First-principles data

According to HISS, the (110) surface of Ga2V2O7 in C2/m (4.9 Å film) (remark: doubtful: the cells may be in different spin or electronic states, so their differences needn't come from the stated change) has an EA of 4.0 eV.
At the GGA-PBEsol level, Sc4RhPd2Au in R-3m (remark: without LO-TO splitting) shows a highest Γ-point phonon frequency of 251 cm-1.
According to r2SCAN meta-GGA, monoclinic Bi2AgLiSe4 in P2/m, #10 has a cell length a of 7.055 Å, a unit cell dimension b of 4.148 Å and a length of lattice vector c of 7.174 Å.
At the HISS level, a (10-10)-oriented film of Al3Co2RhHf3 (roughly 12 angstroms thick, using the ordered phase's crystallographic axes, outermost hafnium atoms replaced by zirconium) shows a WF of 3.9 eV.